Simulation summary

DFT (PBEsol) gives Th2CsTe3 (No. 164) a D_calc of 7.50 g cm⁻³, a decomposition energy (negative if stable) of 32 meV/atom and a density of states at the Fermi level of 0.50 per eV per atom.
DFT (r2SCAN) gives AlZnHfGe (No. 47) an average volume per atom of 17 A^3/atom.